Crystal & System & Functional & Remark & Log10 of the uptake rate on Mo(110) over that on dried SiO2 (250 °C) \\
\hline
bare Mo(110) versus dried amorphous SiO2, with strained, exposed Si and 1.4 free OH per nm² & initial uptake of MoCl5 after the inhibitor (dimethylamino)trimethylsilane (100 Pa; a full layer wherever it stays), gas-phase precursor at a pressure of 10 Pa & transition-state theory on optB88-vdW//r2SCAN+rVV10 (no better than guessing on published processes) & r2SCAN+rVV10 missed its lab check on sticking probabilities; first steps on ideal surfaces, not a film's selectivity; one patch of a glass that a learned potential made; the slab has a lower form; this approach missed its lab check on selectivity; uptake on Mo(110) may be too high & 6.6 \\